{"formula": "solid Ga(C13H25N2)(Me)2 (C13H25N2 has SMILES CC(=CC(C)=NC(C)(C)C)[N-]C(C)(C)C)", "case": "molecular crystal, space group Fdd2, 2 formula units per primitive cell, hypothetical packing copied from the Al analogue", "xc": "rev-vdW-DF2", "average Ga-N bond distance [Å]": 2.020, "average Ga-C bond distance [Å]": 2.003, "shortest intermolecular C···H distance [Å]": 2.75, "nearest H–H distance between neighbouring molecules [Å]": 2.24, "nearest C–C distance between neighbouring molecules [Å]": 3.55}